DFT results

AlH(CH₃)₂ adsorbed on RuAl(110) exposing both Al and Ru atoms by rev-vdW-DF2 (remark: some starts fell apart, so it may be short-lived) => nearest-neighbour Al_ads–Ru_surf distance 2.47 angstrom, shortest Al(adsorbate)–Al(surface) bond length 2.75 angstrom, nearest-neighbour C_ads–Ru_surf distance 2.33 angstrom, nearest-neighbour H_ads–Ru_surf distance 1.68 angstrom, max. Al-C bond length (adsorbate) 2.18 angstrom, aluminum–hydrogen bond length in the adsorbate 1.96 angstrom